protolytic elimination of CH4 from Nb(CH3)3Cl2 + HCl to form Nb(CH3)2Cl3 in the gas phase; ωB97X-D3(BJ); length of the newly formed Nb–Cl bond in the first product 2.27 Å; Mayer bond index for the Nb-Cl bond formed in the first product 1.08; q_Hirshfeld(Nb) in product 1 0.77 e; interatomic distance R(H-C) of the newly created bond in the second product 1.10 Å; Mayer bond order of the new H-C bond in the second product 1.00
the reactant complex of the gas-phase ligand exchange NbCl5 + SiH(CH3)3 → NbHCl4 + SiCl(CH3)3, singlet; ωB97X-D3(BJ); interatomic distance R(Nb-Cl) for the bond cleaved during the reaction 2.32 Å; MBO(Nb–Cl) for the bond broken during the reaction 1.09; interatomic distance R(Si-H) for the bond cleaved during the reaction 1.51 Å; MBO(Si–H) for the bond broken during the reaction 0.60; separation of the niobium and hydrogen atoms between which the reaction forms a bond 1.99 Å; Mayer bond order of the Nb–H bond formed in the reaction 0.26
saddle point for the gas-phase NbCl5 + Al(CH3)3 → Nb(CH3)Cl4 + Al(CH3)2Cl ligand-exchange reaction, step 2 of 2 on the singlet surface; ωB97X-D3(BJ); interatomic distance R(Nb-Cl) for the bond cleaved during the reaction 2.78 Å; MBO(Nb–Cl) for the bond broken during the reaction 0.40; interatomic distance R(Al-C) for the bond cleaved during the reaction 2.90 Å; MBO(Al–C) for the bond broken during the reaction 0.10; separation of the niobium and carbon atoms between which the reaction forms a bond 2.19 Å; Mayer bond order of the Nb–C bond formed in the reaction 1.06
the gas-phase silylation Nb(CH3)3Cl2 + Si2H6 → Nb(SiH3)(CH3)3Cl + SiH3Cl; ωB97X-D3(BJ); Nb–Cl interatomic distance for the bond that reacts in the first reactant 2.32 Å; Nb-Cl Mayer BO (reacting bond, reactant 1) 1.15; Hirshfeld partial charge on the Nb atom of the first reactant 0.79 e; length of the reacting Si–Si bond in the second reactant 2.33 Å; Mayer bond index of the reacting Si–Si bond of the second reactant 0.95; Hirshfeld atomic charge of Si at the reaction center in reactant 2 0.2 e
TS for gas-phase protolytic ligand exchange between NbCl5 and (CH3)2NNH2 forming Nb(CH3N(CH3)NH)Cl4 with release of HCl, reaction path with 2S+1 = 1; ωB97X-D3(BJ); r_Nb–Cl (breaking bond) 2.74 Å; order of the breaking niobium-chlorine bond from Mayer analysis 0.52; r_H–N (breaking bond) 1.35 Å; order of the breaking hydrogen-nitrogen bond from Mayer analysis 0.29; distance between the Nb and N atoms of the bond being made 2.11 Å; Mayer bond order of the forming Nb-N bond 1.16
gas-phase insertion reaction of SiF2 with NbCl5 giving Nb(SiClF2)Cl4; ωB97X-D3(BJ); r_Nb–Cl (broken bond, product geometry) 3.47 Å; Mayer bond index for the cleaved Nb-Cl bond in the product 0.10; Nb–Si internuclear separation for the product's new bond 2.57 Å; BO_Mayer(Nb–Si) of the new bond in the product 0.93; Si–Cl internuclear separation for the product's new bond 2.04 Å; BO_Mayer(Si–Cl) of the new bond in the product 1.18
NbCl5 + HN(CH3)2 → Nb(N(CH3)2)Cl4 + HCl (protonolysis, gas phase); ωB97X-D3(BJ); Nb–Cl interatomic distance for the bond that reacts in the first reactant 2.30 Å; Nb-Cl Mayer BO (reacting bond, reactant 1) 1.13; Hirshfeld partial charge on the Nb atom of the first reactant 0.74 e; second reactant's reacting H–N bond length 1.01 Å; MBO(H–N) for the reacting bond in the second reactant 0.98
the gas-phase ligand exchange NbCl5 + Al(CH3)3 → Nb(CH3)Cl4 + Al(CH3)2Cl; ωB97X-D3(BJ); Nb–Cl interatomic distance for the bond that reacts in the first reactant 2.30 Å; Nb-Cl Mayer BO (reacting bond, reactant 1) 1.13; Hirshfeld partial charge on the Nb atom of the first reactant 0.74 e; second reactant's reacting Al–C bond length 1.96 Å; MBO(Al–C) for the reacting bond in the second reactant 1.05; q_Hirshfeld(Al) in reactant 2 0.59 e
reaction NbCl5(g) + Si2H6(g) → Nb(SiH3)Cl4(g) + SiH3Cl(g); ωB97X-D3(BJ); Nb–Cl interatomic distance for the bond that reacts in the first reactant 2.30 Å; Nb-Cl Mayer BO (reacting bond, reactant 1) 1.13; Hirshfeld partial charge on the Nb atom of the first reactant 0.74 e; length of the reacting Si–Si bond in the second reactant 2.33 Å; Mayer bond index of the reacting Si–Si bond of the second reactant 0.95; Hirshfeld atomic charge of Si at the reaction center in reactant 2 0.2 e
metathesis reaction NbCl5 + Si2H6 → NbHCl4 + SiH3SiH2Cl in the gas phase; ωB97X-D3(BJ); Nb–Cl interatomic distance for the bond that reacts in the first reactant 2.30 Å; Nb-Cl Mayer BO (reacting bond, reactant 1) 1.13; Hirshfeld partial charge on the Nb atom of the first reactant 0.74 e; second reactant's reacting Si–H bond length 1.49 Å; MBO(Si–H) for the reacting bond in the second reactant 0.95; Hirshfeld atomic charge of Si at the reaction center in reactant 2 0.2 e
saddle point for the gas-phase NbCl5 + SiH2Cl2 → NbHCl4 + SiHCl3 ligand-exchange reaction, reaction path with 2S+1 = 1; ωB97X-D3(BJ); r_Nb–Cl (breaking bond) 2.58 Å; order of the breaking niobium-chlorine bond from Mayer analysis 0.54; r_Si–H (breaking bond) 1.67 Å; order of the breaking silicon-hydrogen bond from Mayer analysis 0.40; distance between the Nb and H atoms of the bond being made 1.83 Å; Mayer bond order of the forming Nb-H bond 0.51
the gas-phase silylation Nb(CH3)3Cl2 + SiH4 → Nb(SiH3)(CH3)3Cl + HCl; ωB97X-D3(BJ); Nb–Cl interatomic distance for the bond that reacts in the first reactant 2.32 Å; Nb-Cl Mayer BO (reacting bond, reactant 1) 1.15; Hirshfeld partial charge on the Nb atom of the first reactant 0.79 e; second reactant's reacting H–Si bond length 1.48 Å; MBO(H–Si) for the reacting bond in the second reactant 0.96
the gas-phase insertion Nb(CH3)3Cl2 + SiH2 → Nb(SiH2Cl)(CH3)3Cl; ωB97X-D3(BJ); Nb–Cl interatomic distance for the bond that reacts in the first reactant 2.32 Å; Nb-Cl Mayer BO (reacting bond, reactant 1) 1.15; Hirshfeld partial charge on the Nb atom of the first reactant 0.79 e
metathesis reaction Nb(CH3)3Cl2 + Al(CH3)3 → Nb(CH3)4Cl + Al(CH3)2Cl in the gas phase; ωB97X-D3(BJ); Nb–Cl interatomic distance for the bond that reacts in the first reactant 2.32 Å; Nb-Cl Mayer BO (reacting bond, reactant 1) 1.15; Hirshfeld partial charge on the Nb atom of the first reactant 0.79 e; second reactant's reacting Al–C bond length 1.96 Å; MBO(Al–C) for the reacting bond in the second reactant 1.05; q_Hirshfeld(Al) in reactant 2 0.59 e
the transition state of the gas-phase silylation Nb(CH3)3Cl2 + SiH4 → Nb(SiH3)(CH3)3Cl + HCl, singlet path; ωB97X-D3(BJ); r_Nb–Cl (breaking bond) 3.32 Å; order of the breaking niobium-chlorine bond from Mayer analysis 0.23; r_H–Si (breaking bond) 2.16 Å; order of the breaking hydrogen-silicon bond from Mayer analysis 0.07; distance between the Nb and Si atoms of the bond being made 2.59 Å; Mayer bond order of the forming Nb-Si bond 0.96